Simulation summary

Calculations on YScNb2O8 (No. 3) with HSE06 yield a formation energy per atom of -3.2 eV per atom.
With r2SCAN, we obtain for LiLu2TaO6 (P21/c) (remark: doubtful) a mh* (harmonic average over directions) of 2.312 mₑ.
With PBEsol, we obtain for Pb4MgS5 (No. 166) a calculated energy band gap of 0.2 eV.
With HSE06, we obtain for FrBa2F5 (No. 139) a mean atomic volume of 24 Å³ per atom.